Computed values

Crystal	Space group	measured	Functional	ΔHf [eV atom⁻¹]
Ba₂PdUO₆	Fm3̄m, No. 225	-	r2SCAN+U	-2.74
LaRhIn₄	Pmma, No. 51	-	DFT (r2SCAN)	-0.60
Mn₂ZnAs₄	Fd3̄m, No. 227	-	DFT (r2SCAN)	-0.19
Na₂LiGaAs₂	Cmce, No. 64	-	DFT (r2SCAN)	-0.69
calcite-type scandium borate	-	-	DFT-PBE	-3.01
Cr3MoSe6	R-3	-	DFT (r2SCAN)	-0.73
strontium hexaborate	P1, No. 1	-	DFT (r2SCAN)	-2.65
KGa3O5	R32	-	DFT (r2SCAN)	-2.05
MnV2O6	P21/c	MnV2O6 (C2/m): formation enthalpy -477.9 kcal/mol, or -2.303 eV/atom (298 K, calorimetry)	r2SCAN+U	-2.28
cubic perovskite strontium ferrate(IV)	-	-	PBE+U	-2.19
RbKCN₂	P3̄m1, No. 164	-	DFT (r2SCAN)	-0.51
chromium vanadate	Pnc2, No. 30	-	DFT (r2SCAN)	-2.47